Calculated properties

* Ca6PdAu5 [Cmmm], (010) surface, 7.5 Å film: r²SCAN+SOC (remark: doubtful: it includes the strain energy of another functional's geometry) E_surf 0.71 J/m^2
* tetragonal Cu2Si2Zr [I4/mmm], (100) slab, 7.4 Å thick layer: SevenNet-0 (machine-learned potential) E_surf 1.52 J/m^2
* tetragonal silver tantalate, (100) slab, 11.0 Å thick layer: r²SCAN E_surf 1.04 J/m^2
* rhombohedral As2In5N2Sb [R3m], (11-20) slab, 6.0 Å thick layer: r²SCAN E_surf 0.40 J/m^2
* orthorhombic ordered Hf1.5Zr0.5Co [Pmc21], (110) slab, 11.4 Å thick layer: HISS (remark: doubtful: it includes the strain energy of another functional's geometry) E_surf 2.36 J/m^2
* hexagonal Cu3Ga2Sc [P63/mmc], (10-10) slab, 7.2 Å thick layer: SOGGA (remark: doubtful: it includes the strain energy of another functional's geometry) E_surf 1.72 J/m^2
* Ta4In [C2/m], (100) surface, 6.8 Å film: GGA-PBEsol (remark: doubtful: the cells may differ in a second way, such as a distortion that only some of them made, so their differences needn't come from the stated change) E_surf 3.62 J/m^2
* tetragonal CoCrV4 [P4/mmm], (110) slab, 8.2 Å thick layer: LDA (remark: doubtful: it includes the strain energy of another functional's geometry) E_surf 3.10 J/m^2
* orthorhombic BaEr2NiO5 [Immm], (100) slab, 3.7 Å thick layer: rigid-ion Morse (force field) E_surf 1.35 J/m^2
* B3N2P [I-4m2], (100) surface, 5.5 Å film: rev-vdW-DF2 (remark: doubtful: it includes the strain energy of another functional's geometry) E_surf 1.61 J/m^2
* Cd2Hg3STe4 [Cm], (010) surface, 4.5 Å film: GGA-PBEsol E_surf 0.18 J/m^2
* rhombohedral BiInSe2 [R-3m], (10-10) slab, 6.1 Å thick layer: GGA-PBEsol E_surf 0.35 J/m^2
* tetragonal Nb2Ru [I4/mmm], (001) slab, 9.6 Å thick layer: GGA-PBEsol E_surf 3.30 J/m^2
* rhombohedral As2Cs5Cu [R-3m], (10-10) slab, 8.8 Å thick layer: r²SCAN E_surf 0.27 J/m^2
* RbNa2TaSe4 [I-42m], (100) surface, 3.8 Å film: r²SCAN+D3(BJ) E_surf 0.33 J/m^2
* tetragonal Al3Ni2Ru3Ti2 [P4mm], (110) slab, 4.3 Å thick layer: r²SCAN+rVV10 (remark: doubtful: it includes the strain energy of another functional's geometry) E_surf 2.50 J/m^2
* tetragonal Ir2Ta [I41/amd], (001) slab, 12.0 Å thick layer: vdW-DF-cx (remark: doubtful: it includes the strain energy of another functional's geometry) E_surf 3.68 J/m^2
* TaW2MoP4 [P-6m2], (11-20) surface, 4.8 Å film: HSE (remark: doubtful: it includes the strain energy of another functional's geometry) E_surf 2.38 J/m^2
* monoclinic Al7Ti3 [C2/m], (110) slab, 15.0 Å thick layer: SCAN+rVV10 (remark: doubtful: it includes the strain energy of another functional's geometry) E_surf 1.99 J/m^2
* tetragonal AlMoTaTi [P4mm], (110) slab, 9.2 Å thick layer: PET-MAD-S 1.6 (machine-learned potential) E_surf 2.40 J/m^2
* hexagonal Al3Ge2Mg3Pt [P-62m], (10-10) slab, 11.7 Å thick layer: PET-OMAD-S (machine-learned potential) E_surf 0.98 J/m^2
* Nb4Ni [Fmmm], (010) surface, 4.3 Å film: MACE-MPA-0 (machine-learned potential) E_surf 1.98 J/m^2
* YbAuIn2 [Cmcm], (001) surface, 7.5 Å film: GGA-PBEsol E_surf 1.05 J/m^2
* tetragonal ordered GaAs0.4Sb0.6 [I-4m2], (100) slab, 4.2 Å thick layer: GAM (remark: doubtful: it includes the strain energy of another functional's geometry) E_surf 0.28 J/m^2